We ran HSE06 on Au2Cu3 (I4/mmm) (at 12 GPa) and found that its DOS within ~0.2 eV of E_F is 0.216 states/eV per atom.